Calculated properties

crystal & symmetry & system & functional & electron work function [eV] & measured \\
\hline
SnGe & P63mc & (0001) surface, ending in Ge over Sn & r²SCAN & 4.90 & - \\
orthorhombic Sc3Cu4Si4 (100) & Immm & outermost layer Sc3Cu4Si4, subsurface Sc3Cu4Si4 & r²SCAN & 4.33 & - \\
L12 LuAl3 (111) & - & outermost layer LuAl3, subsurface LuAl3 & r²SCAN & 4.31 & - \\
rhombohedral ZnGeAs2 (10-11) & R3m & outermost layer Zn, subsurface As & r²SCAN & 4.82 & - \\
monoclinic Fe10Si (51-1) & C2/m & outermost layer Fe10Si, subsurface Fe10Si & r²SCAN & 4.80 & - \\
open-framework Si (Si24) & - & (010)-oriented surface, outermost layer Si, subsurface Si and Si & r²SCAN & 5.02 & Si (diamond, Fd-3m): work function 4.8 eV (300 K) \\
ZrTiN2 & P4/mmm & (100) surface, ending in half a plane of ZrN over TiN & r²SCAN & 1.97 & - \\
tetragonal ordered NbGe0.5Si0.5Sb (001) & P-4m2 & outermost layer Sb, subsurface Nb & r²SCAN & 4.93 & - \\
Sr3InO & Pm-3m & (111) surface, ending in Sr3In over O & r²SCAN+rVV10 & 3.44 & - \\
SiB6 & R-3m & (10-11) surface, ending in Si over B & r²SCAN & 4.24 & - \\
monoclinic Y4PdPt3 (001) & Pm & outermost layer Pd, subsurface Y & r²SCAN & 3.83 & - \\
Cu8O7 & Cm & (001) surface, ending in O over O and 4 Cu & r²SCAN & 5.72 & - \\